{"formula": "orthorhombic HfZrO4 (100) surface", "sg": "Cmmm", "case": "13.7 Å thick", "xc": "PBEsol", "surface energy σ [J m-2]": 1.02}
{"formula": "rock-salt AgCl", "sg": "Fm-3m", "case": "(110) surface, 3.9 Å film", "xc": "r2SCAN", "surface energy σ [J m-2]": 0.34}
{"formula": "tetragonal AgGaTe2 (110) surface", "sg": "I-42d", "case": "11.1 Å thick", "xc": "PET-OMat-S (machine-learned potential)", "surface energy σ [J m-2]": 0.21}
{"formula": "MoPt2-type VPt2 (010) surface", "sg": "Immm", "case": "5.7 Å thick", "xc": "PBE", "remark": "doubtful: it includes the strain energy of another functional's geometry", "surface energy σ [J m-2]": 2.87}
{"formula": "cassiterite (SnO2)", "case": "(001) facet, 9.6 Å thick", "xc": "rigid-ion Morse (force field)", "surface energy σ [J m-2]": 2.50}
{"formula": "rock-salt PbTe (001) surface", "sg": "Fm-3m", "case": "9.8 Å thick", "xc": "MACE-MPA-0 (machine-learned potential)", "surface energy σ [J m-2]": 0.19}
{"formula": "rhombohedral SnPbSTe (11-20) surface", "sg": "R3m", "case": "11.0 Å thick", "xc": "r2SCAN", "surface energy σ [J m-2]": 0.31}
{"formula": "trigonal Al2CS (11-20) surface", "sg": "P3m1", "case": "6.9 Å thick", "xc": "PET-MAD-S 1.6+D3(BJ) (machine-learned potential)", "surface energy σ [J m-2]": 1.41}
{"formula": "orthorhombic NiSi (100) surface", "sg": "Pmmn", "case": "10.4 Å thick", "xc": "PBE", "remark": "doubtful: it includes the strain energy of another functional's geometry", "surface energy σ [J m-2]": 1.48}
{"formula": "rock-salt InP (001) surface", "sg": "Fm-3m", "case": "11.1 Å thick", "xc": "PBE", "surface energy σ [J m-2]": 0.32, "experiment": "InP (F-43m): surface energy 0.86 J/m² ((110) face, fracture surface energy)"}
{"formula": "tetragonal GeSiO4 (100) surface", "sg": "P-421m", "case": "8.6 Å thick", "xc": "revPBE+D3(BJ)", "remark": "doubtful: it includes the strain energy of another functional's geometry", "surface energy σ [J m-2]": 1.41}
{"formula": "monoclinic SrCaNi4As4 (010) surface", "sg": "C2/m", "case": "6.1 Å thick", "xc": "PBEsol", "surface energy σ [J m-2]": 1.11}